First-principles data

| formula | symmetry | functional | result |
|---|---|---|---|
| hexagonal BaPt2In | No. 194 | r²SCAN | ωp 4.53 eV; √⟨v_F²⟩ 7.48 ×10⁵ m/s; ρ·λ 18.7 ×10⁻¹⁶ Ω m²; smallest principal plasma frequency 2.05 eV; largest principal value of ωp 5.36 eV; ρ × λ (best axis) 13.7 ×10⁻¹⁶ Ω m² |
| monoclinic Ba7Pd5 | No. 12 | r²SCAN | ωp 2.25 eV; √⟨v_F²⟩ 3.85 ×10⁵ m/s; ρ·λ 39.2 ×10⁻¹⁶ Ω m²; smallest principal plasma frequency 1.88 eV; largest principal value of ωp 2.56 eV; ρ × λ (best axis) 32.2 ×10⁻¹⁶ Ω m² |
| Rb3InNp3S8 | R-3m | r2SCAN+rVV10 | ωp 0.93 eV; √⟨v_F²⟩ 2.19 ×10⁵ m/s; ρ·λ 125 ×10⁻¹⁶ Ω m²; smallest principal plasma frequency 0.04 eV; largest principal value of ωp 1.14 eV; ρ × λ (best axis) 83.5 ×10⁻¹⁶ Ω m² |
| Ag3AlTe4 | I-42m | r2SCAN+rVV10 | ωp 2.92 eV; √⟨v_F²⟩ 3.72 ×10⁵ m/s; ρ·λ 24.0 ×10⁻¹⁶ Ω m²; smallest principal plasma frequency 2.90 eV; largest principal value of ωp 2.97 eV; ρ × λ (best axis) 23.4 ×10⁻¹⁶ Ω m² |
| PdSeS | C2/m | r²SCAN | ωp 0.72 eV; √⟨v_F²⟩ 3.01 ×10⁵ m/s; ρ·λ 318 ×10⁻¹⁶ Ω m²; smallest principal plasma frequency 0.51 eV; largest principal value of ωp 0.94 eV; ρ × λ (best axis) 218 ×10⁻¹⁶ Ω m² |
| AgGe5Te6 | C2/m | r2SCAN+rVV10 | ωp 3.65 eV; √⟨v_F²⟩ 5.51 ×10⁵ m/s; ρ·λ 21.5 ×10⁻¹⁶ Ω m²; smallest principal plasma frequency 3.34 eV; largest principal value of ωp 4.13 eV; ρ × λ (best axis) 17.6 ×10⁻¹⁶ Ω m² |
| tetragonal Sc4TiCu5 | No. 123 | r²SCAN | ωp 4.35 eV; √⟨v_F²⟩ 4.34 ×10⁵ m/s; ρ·λ 12.0 ×10⁻¹⁶ Ω m²; smallest principal plasma frequency 3.03 eV; largest principal value of ωp 4.88 eV; ρ × λ (best axis) 9.88 ×10⁻¹⁶ Ω m² |
| Mn2PtAu6 | C2/m | r²SCAN | ωp 4.39 eV; √⟨v_F²⟩ 6.47 ×10⁵ m/s; ρ·λ 18.1 ×10⁻¹⁶ Ω m²; smallest principal plasma frequency 4.08 eV; largest principal value of ωp 4.59 eV; ρ × λ (best axis) 16.6 ×10⁻¹⁶ Ω m² |
| Ta3Fe8In | P3m1 | r²SCAN | ωp 2.07 eV; √⟨v_F²⟩ 1.89 ×10⁵ m/s; ρ·λ 23.4 ×10⁻¹⁶ Ω m²; smallest principal plasma frequency 2.01 eV; largest principal value of ωp 2.10 eV; ρ × λ (best axis) 23.3 ×10⁻¹⁶ Ω m² |
| orthorhombic V12NiSn3 | No. 47 | r²SCAN | ωp 1.21 eV; √⟨v_F²⟩ 0.95 ×10⁵ m/s; ρ·λ 35.1 ×10⁻¹⁶ Ω m²; smallest principal plasma frequency 1.19 eV; largest principal value of ωp 1.23 eV; ρ × λ (best axis) 34.3 ×10⁻¹⁶ Ω m² |
| hexagonal ThPtIn | No. 189 | r²SCAN | ωp 2.83 eV; √⟨v_F²⟩ 4.04 ×10⁵ m/s; ρ·λ 29.2 ×10⁻¹⁶ Ω m²; smallest principal plasma frequency 2.22 eV; largest principal value of ωp 3.75 eV; ρ × λ (best axis) 17.9 ×10⁻¹⁶ Ω m² |
| tetragonal TaNi7As2 | No. 139 | r²SCAN | ωp 2.87 eV; √⟨v_F²⟩ 2.75 ×10⁵ m/s; ρ·λ 20.5 ×10⁻¹⁶ Ω m²; smallest principal plasma frequency 1.87 eV; largest principal value of ωp 3.26 eV; ρ × λ (best axis) 15.8 ×10⁻¹⁶ Ω m² |
| YPt4Sn12 | Im-3 | r²SCAN | ωp 3.32 eV; √⟨v_F²⟩ 4.80 ×10⁵ m/s; ρ·λ 23.3 ×10⁻¹⁶ Ω m² |
| orthorhombic La2CuSi | No. 38 | r²SCAN | ωp 2.28 eV; √⟨v_F²⟩ 2.80 ×10⁵ m/s; ρ·λ 29.5 ×10⁻¹⁶ Ω m²; smallest principal plasma frequency 2.13 eV; largest principal value of ωp 2.46 eV; ρ × λ (best axis) 25.0 ×10⁻¹⁶ Ω m² |
| monoclinic La8Ni2C | No. 12 | r²SCAN | ωp 1.92 eV; √⟨v_F²⟩ 2.05 ×10⁵ m/s; ρ·λ 29.9 ×10⁻¹⁶ Ω m²; smallest principal plasma frequency 1.69 eV; largest principal value of ωp 2.17 eV; ρ × λ (best axis) 23.9 ×10⁻¹⁶ Ω m² |
| rhombohedral Ti4N3 | No. 166 | r²SCAN | ωp 3.53 eV; √⟨v_F²⟩ 3.27 ×10⁵ m/s; ρ·λ 13.7 ×10⁻¹⁶ Ω m²; smallest principal plasma frequency 3.29 eV; largest principal value of ωp 3.96 eV; ρ × λ (best axis) 11.3 ×10⁻¹⁶ Ω m² |